Simulation summary

r2SCAN+U and HSE06 predicts that BaCe₂O₄ in #62 has a maximum polar-mode LO frequency ω_LO of 555 cm-1.
r2SCAN predicts that β-PbTeO₃ has a maximum polar-mode LO frequency ω_LO of 761 cm-1.
r2SCAN and r2SCAN+rVV10 predicts that C₁₂H₁₂N₁₀O₁₀S₂Zn in #2 has a maximum polar-mode LO frequency ω_LO of 3273 cm-1.
r2SCAN and r2SCAN+rVV10 predicts that BaAu₂GeSe₂S₂ in #5 has a maximum polar-mode LO frequency ω_LO of 380 cm-1.
r2SCAN+U and HSE06 predicts that Co₃Cr₄(PO₄)₆ in #2 has a maximum polar-mode LO frequency ω_LO of 1273 cm-1.
r2SCAN predicts that Ba₂SnS₃F₂ in #62 has a maximum polar-mode LO frequency ω_LO of 420 cm-1.
r2SCAN gives K₃La(AsO₄)₂ in #4 a maximum polar-mode LO frequency ω_LO of 893 cm-1.
r2SCAN and r2SCAN+rVV10 gives GaSe in #12 a maximum polar-mode LO frequency ω_LO of 295 cm-1.
r2SCAN predicts that In₂(CN₂)₃ in #167 has a maximum polar-mode LO frequency ω_LO of 2254 cm-1.
r2SCAN gives Mg2B2O5 in P21/c a maximum polar-mode LO frequency ω_LO of 1571 cm-1.
r2SCAN and r2SCAN+rVV10 gives CsBa₂SnS₄Cl in #140 a maximum polar-mode LO frequency ω_LO of 407 cm-1.
r2SCAN predicts that SrAlTaO5 in C2/c has a maximum polar-mode LO frequency ω_LO of 865 cm-1.
r2SCAN predicts that CaAl2SiO6 in C2 has a maximum polar-mode LO frequency ω_LO of 1074 cm-1.
r2SCAN and r2SCAN+rVV10 gives BaCa₄Se₅ in #12 a maximum polar-mode LO frequency ω_LO of 254 cm-1.
r2SCAN and HSE06 gives Y₃GeO₇ in #20 a maximum polar-mode LO frequency ω_LO of 733 cm-1.
r2SCAN gives K₂ReH₉ in #189 a maximum polar-mode LO frequency ω_LO of 2034 cm-1.